DFT results

[PET-OMat-S (machine-learned potential)] Zr3Ti5Au2Ag2 (Imm2): transverse sound velocity v_t of the polycrystalline aggregate = 2.251 km s⁻¹, Θ_D (elastic) = 282.1 K
[DFT (PBEsol)] Cl1 O2 Sb1 Sr1 (P2₁/m): transverse sound velocity v_t of the polycrystalline aggregate = 2.031 km s⁻¹, Θ_D (elastic) = 245.3 K
[DFT (PBEsol)] V2CrB6 (P6/mmm): transverse sound velocity v_t of the polycrystalline aggregate = 6.484 km s⁻¹, Θ_D (elastic) = 1082 K
[PET-MAD-S 1.6 (machine-learned potential)] Zn4In2AsPN8 (Pm): transverse sound velocity v_t of the polycrystalline aggregate = 3.627 km s⁻¹, Θ_D (elastic) = 527.2 K
[DFT (PBEsol)] As1 Sb1 Sr3 (Pmmn): transverse sound velocity v_t of the polycrystalline aggregate = 2.166 km s⁻¹, Θ_D (elastic) = 219.9 K
[DFT (r2SCAN)] Y4Ga3Au (Cm): transverse sound velocity v_t of the polycrystalline aggregate = 2.363 km s⁻¹, Θ_D (elastic) = 272.1 K
[SevenNet-0 (machine-learned potential)] Mo₁₂NiPtGa₂ intermetallic (Fm3̄): transverse sound velocity v_t of the polycrystalline aggregate = 2.925 km s⁻¹, Θ_D (elastic) = 393.3 K
[PET-OMat-S (machine-learned potential)] Cd2 Cu6 Mg2 Pd1 Pt1 (R3m): transverse sound velocity v_t of the polycrystalline aggregate = 2.164 km s⁻¹, Θ_D (elastic) = 291.1 K
[PET-OMat-S (machine-learned potential)] CaLa2AgAu5 (Amm2): transverse sound velocity v_t of the polycrystalline aggregate = 1.055 km s⁻¹, Θ_D (elastic) = 122.8 K
[DFT (PBEsol)] Au2 Ba1 Se4 Si1 (I222): transverse sound velocity v_t of the polycrystalline aggregate = 1.183 km s⁻¹, Θ_D (elastic) = 133.4 K
[DFT (r2SCAN)] niobium molybdenum carbide NbMo₂C₃ (P6̄2c): transverse sound velocity v_t of the polycrystalline aggregate = 4.872 km s⁻¹, Θ_D (elastic) = 730.3 K
[PET-OMat-S (machine-learned potential)] Zr3TiMo4Ge4 (Pm): transverse sound velocity v_t of the polycrystalline aggregate = 3.412 km s⁻¹, Θ_D (elastic) = 437.2 K
[MACE-MPA-0 (machine-learned potential)] iridium platinum cobalt silicide IrPtCo₆Si₄ (Pm): transverse sound velocity v_t of the polycrystalline aggregate = 2.867 km s⁻¹, Θ_D (elastic) = 422.6 K
[MEAM (force field)] MnCo2Fe3 (P-3m1): transverse sound velocity v_t of the polycrystalline aggregate = 3.019 km s⁻¹, Θ_D (elastic) = 444.0 K
[MACE-MPA-0 (machine-learned potential)] Ag8InGa2 (Cm): transverse sound velocity v_t of the polycrystalline aggregate = 1.303 km s⁻¹, Θ_D (elastic) = 167.2 K
[DFT (r2SCAN)] LaSc3Co4Ge2Si2 (I4mm): transverse sound velocity v_t of the polycrystalline aggregate = 2.764 km s⁻¹, Θ_D (elastic) = 356.2 K